At the DFT (r2SCAN) level, a Zn atom (bonded to 4 O; to 5 O without the defect; 2.66 Å from the defect) at an O vacancy holding one H (charge -1; as H on metal; the missing O was bonded to 1 In, 1 Ga and 2 Zn; nearest metals Ga at 1.9 Å, Zn at 2.0 Å, In at 2.2 Å, Zn at 2.7 Å and Ga at 3.5 Å) in low-density non-crystalline InGaZnO4 (mass density 5.53 g/cm³) (remark: not checked against measurements; a learned potential made the glass; it may ionize in a larger cell; metals trap two of the electrons, and in HSE06 such forms are almost never as stable as charge +1; without the cell's charged background, about 0.2 eV higher per unit of positive charge; with the core hole its sign may differ) shows an initial-state Zn 1s core-level shift (CLS) from the mean Zn binding energy in the defect-free film of 0.07 eV and an initial-state Zn 1s core-level binding energy shift relative to the same atom in the defect-free structure of 0.17 eV.